Calculated properties

Compound & Space group & Method & Average volume per atom [A^3/atom] \\
\hline
CuTaO$_{3}$ & R$\bar{3}$c & DFT-LDA & 10.7 \\